[r²SCAN] Au2Mg8Ge (Immm): average Bader charge of Mg = 1.47 e, average Bader charge of Au = -4.31 e, average Bader charge of Ge = -3.16 e
[r²SCAN] Np2Li3KS6 (C2/m): average Bader charge of K = 0.81 e, average Bader charge of Li = 0.90 e, average Bader charge of Np = 2.03 e, average Bader charge of S = -1.26 e